Simulation summary

A complex of substitutional Al and Ni at an interstitial site in elemental silicon (Si) (charge state -1, Cs symmetry) was studied in PBEsol at r²SCAN's lattice, where its Al–Si separation averaged over 2 neighbours of the defect's aluminum atom (64-site supercell, single-k-point sampling) equals 2.392 angstrom.